First-principles data

tetragonal CaRu₂BGe₂ (space group P4/mmm) by DFT (PBEsol) -> density 7.091 g/cm³, mean distance to the nearest neighbour 2.312 Å, lattice constant a 4.128 Å, lattice constant c 5.475 Å, mean distance from the Ca site to its 2 nearest neighbours 2.737 Å
monoclinic In₂AlGa₃As₄Sb₂ (space group Cm) by r2SCAN meta-GGA -> density 5.208 g/cm³, mean distance to the nearest neighbour 2.538 Å, lattice constant a 18.44 Å, lattice constant b 4.230 Å, lattice constant c 8.487 Å, β of the conventional cell 103.6 °
tetragonal WInAl₂ (space group I4/mmm) by r2SCAN meta-GGA -> density 8.796 g/cm³, mean distance to the nearest neighbour 2.825 Å, lattice constant a 3.996 Å, lattice constant c 8.340 Å, mean distance from the In site to its 12 nearest neighbours 2.867 Å
tetragonal Mg₃BeN₂O (space group P4/mmm) by r2SCAN meta-GGA -> density 2.923 g/cm³, mean distance to the nearest neighbour 1.829 Å, lattice constant a 3.076 Å, lattice constant c 7.559 Å, mean distance from the Mg site to its first shell of neighbours 2.171 Å
orthorhombic WAsO₄ (space group Amm2) by r2SCAN meta-GGA -> density 5.704 g/cm³, lattice constant b 5.349 Å, lattice constant c 5.407 Å, mean distance from the As site to its 6 nearest neighbours 2.807 Å
HgS (space group P42/mnm) by r2SCAN meta-GGA -> density 7.064 g/cm³, mean distance to the nearest neighbour 2.515 Å, lattice constant a 7.199 Å, lattice constant c 4.220 Å, mean distance from Hg to its 4 nearest neighbours 2.574 Å [observed: HgS (red, hexagonal, P3121): density 8.17 g/cm³ (298 K)]
rhombohedral ZrSn₂Te₆ (space group R-3) by r²SCAN+D3(BJ) -> density 6.294 g/cm³, mean distance to the nearest neighbour 2.924 Å, lattice constant a 7.241 Å, lattice constant c 19.07 Å, mean distance from the Te site to its 3 nearest neighbours 2.954 Å
rhombohedral ordered MgS₀.₇₅Te₀.₂₅ (space group R3m) by r2SCAN meta-GGA -> density 2.648 g/cm³, mean distance to the nearest neighbour 2.487 Å, lattice constant a 4.135 Å, lattice constant c 40.78 Å, mean distance from the Mg site to its 4 nearest neighbours 2.544 Å